Calculations on Sb₃Al₂GaP₂As₄ (space group Cm, #8) with GGA-PBE yield a heat of formation of -0.13 eV/atom.
With GGA-PBEsol, we obtain for Al₂InB₃Sb₆ (space group Cm, #8) a heat of formation of 0.37 eV/atom.
Calculations on Sn₃PbSeS₃ (space group P4/mmm, #123) with GGA-PBE yield a heat of formation of -0.42 eV/atom.
Calculations on aluminium nitride (AlN) (space group F-43m, #216) with GGA-PBEsol (remark: doubtful: it includes the strain energy of another functional's geometry) yield a heat of formation of -1.42 eV/atom. Measurements on AlN (wurtzite, P63mc) find a formation enthalpy of -318.4 kJ/mol (300 K).
With GGA-PBEsol, we obtain for a 2D form of ordered InTe₀.₅Se₀.₅ a heat of formation of -0.36 eV/atom.
With WC, we obtain for TaRu₃ (space group Pm-3m, #221) (remark: doubtful: it includes the strain energy of another functional's geometry) a heat of formation of -0.17 eV/atom.
With DFT-LDA, we obtain for 1T-HfS2 (space group P-3m1) (remark: doubtful: it includes the strain energy of another functional's geometry) a heat of formation of -1.70 eV/atom.
Calculations on ordered Sn₁.₅Si₅.₅C (space group Cm, #8) with optB88-vdW (remark: doubtful: it includes the strain energy of another functional's geometry) yield a heat of formation of 0.36 eV/atom.
With r²SCAN, we obtain for ordered In₀.₅Ga₀.₅N (space group R-3m, #166) a heat of formation of 0.01 eV/atom.
With WC, we obtain for TiNbCN (space group P4/mmm, #123) (remark: doubtful: it includes the strain energy of another functional's geometry) a heat of formation of -1.35 eV/atom.
Calculations on ordered Ta₀.₅Nb₀.₅As (space group Cm, #8) with r²SCAN yield a heat of formation of -0.71 eV/atom.
With GGA-PBE, we obtain for Al₃P₂As (space group Pmn2₁, #31) a heat of formation of -0.58 eV/atom.
Calculations on CuAgIn₂Se₄ (space group I-4, #82) with GGA-PBEsol yield a heat of formation of -0.39 eV/atom.
Calculations on ordered Hf₀.₅Ti₀.₅Ge₀.₅Si₁.₅ (space group C2, #5) with GGA-PBE (remark: doubtful: it includes the strain energy of another functional's geometry) yield a heat of formation of -0.45 eV/atom.
Calculations on KLaC₂O₆ (space group Pmn2₁, #31) with PBE+D3(BJ) (remark: doubtful: it includes the strain energy of another functional's geometry) yield a heat of formation of -2.22 eV/atom.
With RPBE, we obtain for β-gallia (space group C2/m, #12) (remark: doubtful: it includes the strain energy of another functional's geometry) a heat of formation of -1.61 eV/atom. Experiment gives it a formation enthalpy of -1100 kJ/mol, or -2.2 eV/atom (298 K).
Calculations on cadmium selenate (CdSeO₄) (space group Pmn2₁, #31) with MACE-MPA-0 (machine-learned potential) yield a heat of formation of -1.02 eV/atom. In the lab, CdSeO4 (phase not stated) shows a formation enthalpy of -633 kJ/mol (single crystal, 298 K).
Calculations on ordered Sn₀.₅Ge₀.₅S₂ (space group P2/m, #10) with r²SCAN (remark: doubtful: it includes the strain energy of another functional's geometry) yield a heat of formation of -0.35 eV/atom.
With MACE-MPA-0 (machine-learned potential), we obtain for ordered Hg₀.₂₅Mg₀.₇₅S₀.₅Se₀.₅ (space group P3m1, #156) a heat of formation of -1.03 eV/atom.
Calculations on Hf₂NbWO₈ (space group P1, #1) with DFT-LDA (remark: doubtful: it includes the strain energy of another functional's geometry) yield a heat of formation of -3.15 eV/atom.
Calculations on MgCd2O3 (space group Cm) with PBE+D3 yield a heat of formation of -1.69 eV/atom.
Calculations on ordered Sc₀.₇₅Al₀.₂₅N (space group R-3m, #166) with GGA-PBE yield a heat of formation of -1.69 eV/atom.
Calculations on OII-hafnium dioxide with GGA-PBE yield a heat of formation of -3.43 eV/atom. As measured, HfO2 (phase not stated) has a formation enthalpy of -1145.5 kJ/mol, or -3.9574 eV/atom.
Calculations on InAlO₃ (space group Cm, #8) with GGA-PBE yield a heat of formation of -2.10 eV/atom.